Calculations on the reaction Cl* + H* → HCl(g) (recombinative desorption) at two bonded surface atoms (Al-Cl and N-H) on otherwise bare AlN(10-10) (1.23 nm² cell) with r2SCAN+rVV10 (remark: not checked against measurements) yield a reaction energy to the separated products of 3.51 eV.